{"compound": "CaNi2TiO6", "space_group": "Pnma, #62", "method": "the learned potential PET-OMATPES, at its own relaxed structure and not DFT's", "MLIP-relaxed volume [A^3/atom]": 10.40, "formation energy from a machine learning potential at its own optimized geometries [eV/atom]": -2.182, "MLIP energy above competing phases (MLIP-relaxed structures) [meV per atom]": 53}
{"compound": "Cu6InP3", "space_group": "P3m1, #156", "method": "r²SCAN+rVV10", "mass density [g cm⁻³]": 6.51, "signed distance to the hull of all other phases (positive above) [meV per atom]": 73, "cohesion energy [eV/atom]": 3.88, "total DOS at the Fermi energy [per eV per atom]": 0.24}
{"compound": "MnPO4", "space_group": "C2/c, #15", "method": "r²SCAN+U", "current spin polarization P (maximized over direction) [%]": 0.00, "maximum altermagnetic spin splitting [eV]": 0.00, "average altermagnetic spin splitting [eV]": 0.000, "energy of the lowest non-altermagnetic order relative to the lowest altermagnetic order [meV per magnetic atom]": -9.7}
{"compound": "Ti", "space_group": "Ibam, #72", "system": "no spin", "method": "r²SCAN", "formation energy [eV/atom]": 0.01}
{"compound": "CaMg2P2(01-12) surface", "space_group": "P-3m1, #164", "method": "r²SCAN", "surface energy [J/m²]": 0.88}
{"compound": "pure-silica chabazite (SiO2)", "system": "(0001) facet", "lab value": "SiO2 (amorphous): mean surface energy = 0.259 J/m² (296 K, heat of solution)", "method": "r²SCAN+rVV10", "remark": "may be polar", "surface energy [J/m²]": 1.96}
{"compound": "Nb2SiO5", "space_group": "C2/c, #15", "method": "r²SCAN", "highest magnetic moment on any atom [Bohr magnetons]": 0.35, "spontaneous magnetization [T]": 0.00, "min(E_non-FM) − E_FM [meV per magnetic atom]": -13}
{"compound": "FeSbO4", "space_group": "Pnc2", "lab value": "FeSbO4 (rutile, P42/mnm): density = 6 g/cm³ (powder)", "method": "r²SCAN+U", "mass density [g cm⁻³]": 6.13, "signed distance to the hull of all other phases (positive above) [meV per atom]": 10}
{"compound": "MnCoAl2", "space_group": "R-3m, #166", "method": "r²SCAN", "spin-spiral energy gain over the lowest collinear state [meV per magnetic atom]": 0.0, "magnitude of the spin-spiral wave vector q [° per nm]": 0, "spin-spiral turn angle between the closest neighbors that turn, measured from collinear alignment [degrees]": 0.00}
{"compound": "black dioptase (CuSiO3)", "space_group": "R-3", "method": "r²SCAN+U+rVV10", "highest magnetic moment on any atom [Bohr magnetons]": 0.71, "spontaneous magnetization [T]": 0.00, "min(E_non-FM) − E_FM [meV per magnetic atom]": -14}
{"compound": "Ti4MnN2(011) surface", "space_group": "Cmcm, #63", "method": "r²SCAN", "vacuum work function [eV]": 3.18}
{"compound": "CoBi3", "space_group": "R32, #155", "method": "r²SCAN+rVV10", "volume per atom [A^3/atom]": 28.7}
{"compound": "WIr", "space_group": "Pnma", "system": "(210) surface", "method": "r²SCAN", "surface energy [J/m²]": 3.11}
{"compound": "Co2Pt3", "space_group": "P-3m1, #164", "method": "r²SCAN", "formation energy [eV/atom]": -0.07}
{"compound": "ZrAg4As3", "space_group": "R-3m, #166", "method": "r²SCAN+rVV10", "mass density [g cm⁻³]": 7.80, "signed distance to the hull of all other phases (positive above) [meV per atom]": 182, "cohesion energy [eV/atom]": 3.67, "total DOS at the Fermi energy [per eV per atom]": 0.24}
{"compound": "ThAu2P2", "space_group": "P-3m1, #164", "method": "HSE", "calculated minimum direct energy gap [eV]": 1.06}
{"compound": "HfMoFeCo3Al2", "space_group": "Pmm2", "method": "GGA-PBEsol", "calculated bandgap [eV]": 0.00}
{"compound": "Co7H", "space_group": "R-3m, #166", "method": "r²SCAN", "formation energy [eV/atom]": 0.03}
{"compound": "LiMnGe", "space_group": "P63/mmc, #194", "method": "r²SCAN", "mass density [g cm⁻³]": 4.86, "cohesion energy [eV/atom]": 3.20, "total DOS at the Fermi energy [per eV per atom]": 0.206}
{"compound": "Y4Co18NiOs", "space_group": "Imm2, #44", "method": "r²SCAN", "net spin moment [Bohr magnetons per atom]": 1.29}
{"compound": "TaNbOs8", "space_group": "C2", "method": "r²SCAN", "shear modulus [GPa]": 202, "Young's modulus E [GPa]": 512}
{"compound": "Au2O3Se3S", "space_group": "P21/m", "method": "r²SCAN+rVV10", "mass density [g cm⁻³]": 6.93, "signed distance to the hull of all other phases (positive above) [meV per atom]": -12, "cohesion energy [eV/atom]": 3.61}
{"compound": "MgNi2O4", "space_group": "I41/amd", "method": "r²SCAN+U", "shear modulus [GPa]": 64, "Young's modulus E [GPa]": 171}
{"compound": "BaFe2O3(OH)2·9H2O", "space_group": "P-1, #2", "method": "r²SCAN+U+rVV10", "shear modulus [GPa]": 11, "Young's modulus E [GPa]": 29}
{"compound": "La5Cu4GaAl15", "space_group": "I4, #79", "method": "r²SCAN", "formation energy [eV/atom]": -0.52}
{"compound": "CdMnSe2", "space_group": "Pna21, #33", "method": "r²SCAN+rVV10", "formation energy [eV/atom]": -0.82}
{"compound": "W5Si2", "space_group": "P4/nmm, #129", "method": "r²SCAN", "formation energy [eV/atom]": -0.13}
{"compound": "MgCoCuSn", "space_group": "F-43m, #216", "method": "r²SCAN", "net spin moment [Bohr magnetons per atom]": 0.00}
{"compound": "LaFe4Si2", "space_group": "R-3m, #166", "method": "r²SCAN", "volume per atom [A^3/atom]": 16.0}
{"compound": "Cs2RbK6P3", "space_group": "P-3m1, #164", "method": "LAK", "volume per atom [A^3/atom]": 37.4}
{"compound": "Sc2Co3Ni5", "space_group": "P3m1", "method": "r²SCAN", "calculated bandgap [eV]": 0.00}
{"compound": "Ti3NbFe8Sn4", "space_group": "Pm-3m, #221", "method": "r²SCAN", "bulk modulus [GPa]": 137}